First-principles data

At the PBEsol+D3(BJ) level, fluorite-type silicon(IV) oxide [Fm-3m, no. 225] (remark: doubtful: it includes the strain energy of another functional's geometry) shows an energy per atom referenced to the P3121 structure of 1070 meV atom⁻¹.